compound, symmetry, case, theory, remark, energy relative to the Pm order [meV/atom]
gallium aluminum nitride (GaAlN2), R3m, "ordered, space group R3m, 25% unlike pairs", GGA-PBE, -, 2.136
Hf2CN, P2/m, -, optB88-vdW, doubtful: it includes the strain energy of another functional's geometry, -5.121
gallium aluminum nitride (GaAl3N4), Cm, "ordered, space group Cm, 46% unlike pairs", HSE, doubtful: it includes the strain energy of another functional's geometry, -0.831
Pb8S3Se5, Pmmm, -, DFT-LDA, doubtful: it includes the strain energy of another functional's geometry, 2.020
magnesium zinc oxide (MgZn3O4), Cc, -, rigid-ion Morse (force field), -, 0.032
ScAlB2N4, P1, P1 order with 67% unlike pairs, MACE-MPA-0 (machine-learned potential), "doubtful: the cells may differ in a second way, such as a distortion that only some of them made, so their differences needn't come from the stated change", -315.2
gallium aluminum arsenide (Ga3AlAs4), Cm, "ordered, space group Cm, 46% unlike pairs", GGA-PBEsol, -, 0.174
MgZnO2, Pmm2, Pmm2 order, GGA-PBE, doubtful: it includes the strain energy of another functional's geometry, 4.117